Calculated properties

GaMgF₅ (C222₁, orthorhombic), temperature: 100 by r2SCAN -> largest principal value of the r2SCAN BTE lattice thermal conductivity tensor at 100 K 40.59 W/mK, direction-averaged phonon thermal conductivity of the isotopically pure crystal at 100 K from the Boltzmann transport equation with r2SCAN 35.28 W/mK, 4-phonon to total scattering rate ratio for heat-carrying modes (phonon BTE, r2SCAN, 100 K) 1.6 %, Λ50 at 100 K (phonon BTE, r2SCAN) 325.9 nm, lattice thermal conductivity κa at 100 K from r2SCAN BTE calculations 32.29 W/mK, b-axis κl at T = 100 K obtained by solving the BTE with the r²SCAN functional 30.84 W/mK
CuAuS (Pbcm), temperature: 100 by r2SCAN -> largest principal value of the r2SCAN BTE lattice thermal conductivity tensor at 100 K 4.31 W/mK, direction-averaged phonon thermal conductivity of the isotopically pure crystal at 100 K from the Boltzmann transport equation with r2SCAN 2.38 W/mK, 4-phonon to total scattering rate ratio for heat-carrying modes (phonon BTE, r2SCAN, 100 K) 14.1 %, Λ50 at 100 K (phonon BTE, r2SCAN) 12.6 nm, lattice thermal conductivity κa at 100 K from r2SCAN BTE calculations 0.81 W/mK, b-axis κl at T = 100 K obtained by solving the BTE with the r²SCAN functional 1.82 W/mK